DFT results

We ran r²SCAN on TlFe₂Te₂ (Cmmm, #65) and found that its bulk modulus is 35 GPa.

We ran HSEsol on Sc₂O₂Se (I4/mmm, #139) and found that its net moment is 0.00 μB per atom.

We ran r²SCAN on YInO₂F₂ (P2₁, #4) and found that its energy of formation is -3.22 eV per atom.

We ran r²SCAN on NiPd₃O₈ (R3̄m, #166) and found that its energy of formation is -0.53 eV per atom.

When 2H-LiTaSe₂ (temperature: 300, bands: hse06, carriers: holes, doping: 19) is calculated with perturbation theory (r2SCAN), the electronic permittivity, as AMSET was given it is 11.9.

When Cs₂Hf₃O₆(O₂) (P2₁/m, #11) is calculated with r2SCAN0, the energy of formation is -2.96 eV per atom.

We ran r²SCAN on Si₂B₇P₇ (R3m, #160) and found that its net moment is 0.00 μB per atom.

When Rb2ZnSnSe4 (I-42m) is calculated with r²SCAN, the volume is 29.7 Å³ per atom.

When AuInSiTe₄ (C2, #5) is calculated with r²SCAN, the volume is 34.9 Å³ per atom.

We ran r2SCAN+rVV10 on NaCaIn₄N₄ (P2/m, #10) and found that its plasma frequency along a is 0.73 eV, its plasma frequency along b is 1.18 eV, its plasma frequency along c is 0.64 eV and its highest plasma frequency of any direction is 1.18 eV.

We ran PBEsol on Nb5P3 (I4/mcm) and found that its shear modulus is 111 GPa and its Young's modulus is 286 GPa.

When Zn₄Ga₃B₃O₁₃ (P4̄3n, #218) is calculated with r²SCAN, the energy of formation is -2.06 eV per atom.

When SiTe (R3m, #160) is calculated with r²SCAN, the volume is 25.3 Å³ per atom.

We ran strained cells' stresses (r2SCAN) on SrNb₂Se₄ (Pbcm, #57) (temperature: 600, bands: hse06, carriers: holes, doping: 19) and found that its longitudinal modulus, as AMSET was given it is 118 GPa.

When Sc₅GeSe₅ (C2/m, #12) is calculated with r²SCAN, the bulk modulus is 73 GPa.

We ran r²SCAN on GeSbTe₃ (R3m, #160) and found that its root-mean-square Fermi velocity is 6.74 10⁵ m/s, its plasma frequency along a is 4.77 eV, its plasma frequency along b is 4.77 eV, its plasma frequency along c is 4.09 eV and its difference between the highest and the lowest plasma frequency in r2SCAN is 0.69 eV.

We ran r2SCAN+rVV10 on Te2Se (P31) and found that its net moment is 0.00 μB per atom.

When CoAsS (Pca2₁, #29) is calculated with r2SCAN+rVV10, the bulk modulus is 149 GPa.

When InGaTeSe (R3m, #160) (temperature: 600, bands: hse06, carriers: electrons, doping: 19) is calculated with strained cells' stresses (r2SCAN+rVV10), the longitudinal modulus, as AMSET was given it is 49 GPa.

We ran r²SCAN on RhIr₄ (R3̄m, #166) and found that its volume is 14.1 Å³ per atom.

We ran HSE06 on Cu₂SiTe₃ (Cc, #9) and found that its calculated least direct gap is 0.95 eV.

We ran r2SCAN+rVV10 on TaOF2 (P4/mmm) and found that its calculated band gap is 0.00 eV.

When BaPTe₃ (P2₁/c, #14) is calculated with r²SCAN, the density is 5.06 g/cm³, the energy above competing phases is 2 meV/atom and the cohesive energy is 3.31 eV/atom.

When Zn₄BeO₅ (I4̄, #82) is calculated with r²SCAN, the density is 5.50 g/cm³, the energy above competing phases is 33 meV/atom and the cohesive energy is 4.26 eV/atom.